Simulation summary

r2SCAN gives Ga2Al3PAs4 (space group R3m) a formation energy of -0.58 eV/atom.
BEEF-vdW predicts that CdInSc<sub>2</sub> (space group Fm-3m, cubic) has a formation energy of -0.34 eV/atom.
PBEsol gives Cr<sub>2</sub>MoRu (space group R-3m, rhombohedral) a formation energy of 0.17 eV/atom.
TM predicts that CsO<sub>2</sub>Y (space group P6<sub>3</sub>/mmc, hexagonal) has a formation energy of -2.78 eV/atom.